Calculated properties

We ran DD-RSH-CAM on a Sb-on-Ge substitution (Sb_Ge) in monoclinic PdGeS₃ in C2/m and found that its (+/0) CTL above the VBM is 1.83 eV, its (+/0) CTL below the CBM is 0.90 eV, its (0/−) CTL above the VBM is 2.10 eV and its (0/−) CTL below the CBM is 0.63 eV. When a P-on-N substitution (P_N) in rhombohedral Ca₃N₂ in R3̄c is calculated with HSE, the (+/0) CTL above the VBM is 0.15 eV and the (+/0) CTL below the CBM is 1.57 eV. When a F-on-S substitution (F_S) in monoclinic ZnMg₂S₃ in Cc (Wyckoff position 4a (0.38, 0.24, 0.62)) is calculated with HSE (remark: further charges may be stable), the (+/−) CTL above the VBM is 3.31 eV and the (+/−) CTL below the CBM is 0.79 eV. When Mg on In's site in ZnInPS in R3m is calculated with r²SCAN with HSE06 band edges, the (0/−) CTL above the VBM is 0.05 eV and the (0/−) CTL below the CBM is 1.64 eV. We ran r²SCAN with HSE06 band edges on an O vacancy defect (Vac_O) in tetragonal TiHfO₄ in I4₁/a (remark: further charges may be stable) and found that its (2+/+) CTL above the VBM is 3.48 eV, its (2+/+) CTL below the CBM is 1.49 eV, its (+/0) CTL above the VBM is 3.85 eV and its (+/0) CTL below the CBM is 1.12 eV. When a Sb vacancy defect (Vac_Sb) in rhombohedral InCdSbTe in R3m is calculated with HSE (remark: further charges may be stable), the (3+/+) CTL above the VBM is 0.21 eV, the (3+/+) CTL below the CBM is 0.60 eV, the (+/−) CTL above the VBM is 0.53 eV and the (+/−) CTL below the CBM is 0.28 eV. We ran DD-RSH-CAM on Mo vacancy in Sr2MgMoO6 in I4/m (remark: further charges may be stable) and found that its (4+/3+) CTL above the VBM is 1.67 eV, its (4+/3+) CTL below the CBM is 2.96 eV, its (3+/2+) CTL above the VBM is 1.75 eV, its (3+/2+) CTL below the CBM is 2.88 eV, its (2+/2−) CTL above the VBM is 2.92 eV and its (2+/2−) CTL below the CBM is 1.72 eV. When interstitial H next to interstitial H in monoclinic HfO2 in P21/c is calculated with r²SCAN, the (2+/0) CTL above the VBM is 2.63 eV and the (0/2−) CTL above the VBM is 3.84 eV. When a F-on-Te substitution (F_Te) in monoclinic Sc₂NdNa₃Te₆ in C2/m (crystallographic position 8j, x/a = 0.25, y/b = 0.18, z/c = 0.27) is calculated with r²SCAN+rVV10 with HSE06 band edges (remark: 4f levels left out), the (+/0) CTL above the VBM is 1.49 eV and the (+/0) CTL below the CBM is 0.03 eV. When a Si-on-Ga substitution (Si_Ga) in tetragonal Ga₂AgAsSe₂ in I4̄m2 is calculated with r²SCAN+rVV10 with HSE06 band edges, the (+/0) CTL above the VBM is 0.90 eV and the (+/0) CTL below the CBM is 0.01 eV. We ran HSE on interstitial H in Ca4Al2Si2O11 in C2 and found that its (+/−) CTL above the VBM is 3.92 eV and its (+/−) CTL below the CBM is 2.65 eV. We ran r²SCAN with HSE06 band edges on a La vacancy defect (Vac_La) in orthorhombic La₂NBr₂F in Ibam (remark: further charges may be stable) and found that its (3+/2+) CTL above the VBM is 1.00 eV, its (3+/2+) CTL below the CBM is 2.76 eV, its (2+/+) CTL above the VBM is 1.84 eV, its (2+/+) CTL below the CBM is 1.92 eV, its (+/3−) CTL above the VBM is 1.99 eV and its (+/3−) CTL below the CBM is 1.77 eV. When a Mg-on-Cu substitution (Mg_Cu) in orthorhombic CdCu₂GeTe₂Se₂ in Fmm2 is calculated with r²SCAN+rVV10 with HSE06 band edges, the (+/0) CTL above the VBM is 0.59 eV and the (+/0) CTL below the CBM is 0.02 eV. When Te on the Al site (Te_Al) in tetragonal Al₂TeSe₂ in I4₁md is calculated with DD-RSH-CAM, the (3+/2+) CTL above the VBM is 0.06 eV, the (3+/2+) CTL below the CBM is 3.73 eV, the (2+/+) CTL above the VBM is 0.36 eV, the (2+/+) CTL below the CBM is 3.42 eV, the (+/0) CTL above the VBM is 1.08 eV and the (+/0) CTL below the CBM is 2.70 eV. We ran r²SCAN with HSE06 band edges on interstitial Sb in Cu3SbSe3 in Pnma (remark: further charges may be stable) and found that its (3+/+) CTL above the VBM is 0.23 eV, its (3+/+) CTL below the CBM is 1.09 eV, its (+/0) CTL above the VBM is 0.58 eV, its (+/0) CTL below the CBM is 0.73 eV, its (0/−) CTL above the VBM is 0.68 eV and its (0/−) CTL below the CBM is 0.64 eV. We ran DD-RSH-CAM on a H interstitial defect (Hᵢ) in chalcopyrite BeSiAs₂ and found that its (+/−) CTL above the VBM is 0.97 eV and its (+/−) CTL below the CBM is 0.71 eV.